First-principles data

interstitial O atom at the asymmetric 53° (12 -10 -2 3)/(-4 -6 10 13) GB in hcp Ru, rank 65 among 161 sites, lowest MLIP energy first, solute density 0.77 nm⁻² / PBEsol + Landauer transport (remark: the same calculation in r2SCAN missed its lab check on pure metals' clean boundaries) / specific resistance added to the clean boundary's 0.070 fΩ m² / specific resistance 0.857 fΩ m² / mean electron reflection probability (incident from the (12 -10 -2 3) grain) 54.1 % / mean electron reflection probability (incident from the (-4 -6 10 13) grain) 60.9 % / Landauer conductance per area 0.6707 ×10¹⁵ S/m²
Ta at the Σ5 (210)[001] symmetric tilt grain boundary in fcc Cu, replacing Cu, 3.5 solute atoms per nm² / r2SCAN + Landauer transport (remark: this method missed its lab check on pure metals' clean boundaries; may not be converged) / specific resistance added to the clean boundary's 0.534 fΩ m² / specific resistance 0.676 fΩ m² / mean electron reflection probability 43.9 % / Landauer conductance per area 0.6496 ×10¹⁵ S/m²
O-decorated asymmetric Σ75 (3 4̄ 0)/(2 1̄1 10) grain boundary (52.2°) in bcc Mo, most stable arrangement found, 1.34 solute atoms per nm² / LAK + Landauer transport (remark: the same calculation in r2SCAN missed its lab check on pure metals' clean boundaries) / specific resistance added to the clean boundary's 0.059 fΩ m² / specific resistance 1.06 fΩ m² / mean electron reflection probability (incident from the (3 -4 0) grain) 54.9 % / mean electron reflection probability (incident from the (2 -11 10) grain) 54.2 % / Landauer conductance per area 0.5160 ×10¹⁵ S/m²
(110)-twinned MnP-type NiSi with Ni replaced by Cu at the twin boundary, segregant areal density 2.94 nm^-2 / PBEsol + Landauer transport (remark: the same calculation in r2SCAN missed its lab check on pure metals' clean boundaries; may not be converged) / specific resistance added to the clean boundary's -0.12 fΩ m² / specific resistance 1.02 fΩ m² / mean electron reflection probability 38.7 % / Landauer conductance per area 0.3778 ×10¹⁵ S/m²
substitutional B (on Si) at the (011) twin interface in Strukturbericht C54 TiSi₂, 0.88 solute atoms per nm², axes named a < b < c / PBEsol + Landauer transport (remark: the same calculation in r2SCAN missed its lab check on pure metals' clean boundaries; may not be converged) / specific resistance added to the clean boundary's -0.018 fΩ m² / specific resistance 0.766 fΩ m² / mean electron reflection probability 31.9 % / Landauer conductance per area 0.4162 ×10¹⁵ S/m²
Si at the Σ5 (210)[001] symmetric tilt grain boundary in fcc Rh, replacing Rh, 1.24 solute atoms per nm² / r2SCAN + Landauer transport (remark: this method missed its lab check on pure metals' clean boundaries; may not be converged) / specific resistance added to the clean boundary's 0.083 fΩ m² / specific resistance 0.392 fΩ m² / mean electron reflection probability 48.1 % / Landauer conductance per area 1.225 ×10¹⁵ S/m²
interstitially C-doped (112)[11̄0] STGB in theta-phase CuAl₂, segregant areal density 1.21 nm^-2 / LAK + Landauer transport (remark: the same calculation in r2SCAN missed its lab check on pure metals' clean boundaries; may include another fault beside the boundary; a lower structure may exist; may not be converged) / specific resistance added to the clean boundary's 0.212 fΩ m² / specific resistance 0.825 fΩ m² / mean electron reflection probability 44.6 % / Landauer conductance per area 0.5402 ×10¹⁵ S/m²
Mo-site Si in the (112)[11̄0] symmetric tilt GB of MoSi₂ (C11b), segregant areal density 4.89 nm^-2 / r2SCAN + Landauer transport (remark: this method missed its lab check on pure metals' clean boundaries; may not be converged; sensitive to the cell, as the crystal has few channels) / specific resistance added to the clean boundary's -6.9 fΩ m² / specific resistance 7.95 fΩ m² / mean electron reflection probability 50.8 % / Landauer conductance per area 0.06399 ×10¹⁵ S/m²
P at the Σ9 (221)[11̄0] symmetric tilt grain boundary in fcc Ir, interstitial occupancy, solute areal density of 1.13×10¹⁴ cm⁻² / LAK + Landauer transport (remark: the same calculation in r2SCAN missed its lab check on pure metals' clean boundaries; may not be converged) / specific resistance added to the clean boundary's 0.029 fΩ m² / specific resistance 0.703 fΩ m² / mean electron reflection probability 57.5 % / Landauer conductance per area 0.8185 ×10¹⁵ S/m²
B substituting for Si at the Σ3 (112)[1-10] symmetric tilt grain boundary in fluorite CoSi2, segregant areal density 0.96 nm^-2 / LAK + Landauer transport (remark: the same calculation in r2SCAN missed its lab check on pure metals' clean boundaries; may not be converged) / specific resistance added to the clean boundary's 0.070 fΩ m² / specific resistance 1.87 fΩ m² / mean electron reflection probability 60.1 % / Landauer conductance per area 0.3211 ×10¹⁵ S/m²
interstitial O at the Σ3 (112)[11̄0] STGB in CsCl-structured NiAl, segregant areal density 1.24 nm^-2 / LAK + Landauer transport (remark: the same calculation in r2SCAN missed its lab check on pure metals' clean boundaries) / specific resistance added to the clean boundary's 0.136 fΩ m² / specific resistance 0.441 fΩ m² / mean electron reflection probability 31.6 % / Landauer conductance per area 0.7154 ×10¹⁵ S/m²
Cu substituting for Al at the Σ3 (111)[1-10] symmetric tilt grain boundary in CsCl-type RuAl, 1.62 solute atoms per nm² / LAK + Landauer transport (remark: the same calculation in r2SCAN missed its lab check on pure metals' clean boundaries; may not be converged) / specific resistance added to the clean boundary's -0.11 fΩ m² / specific resistance 1.42 fΩ m² / mean electron reflection probability 66.2 % / Landauer conductance per area 0.4676 ×10¹⁵ S/m²
Σ5 (210)[001] symmetric tilt grain boundary of Cu3Au-type Al₃Sc with substitutional Ti on Sc sites, segregant areal density 2.68 nm^-2 / LAK + Landauer transport (remark: the same calculation in r2SCAN missed its lab check on pure metals' clean boundaries; may not be converged) / specific resistance added to the clean boundary's 0.11 fΩ m² / specific resistance 1.67 fΩ m² / mean electron reflection probability 49.0 % / Landauer conductance per area 0.2927 ×10¹⁵ S/m²